Simulation summary

crystal & space group & method & remark & Bi$_{2}$Te$_{3}$–Sb$_{2}$Te$_{3}$ mixing energy (R$\bar{3}$m endmembers as reference) [meV/atom] \\
\hline
BiSbTe$_{3}$ & P2/m, No. 10 & LDA & doubtful: it includes the strain energy of another functional's geometry & 1.838 \\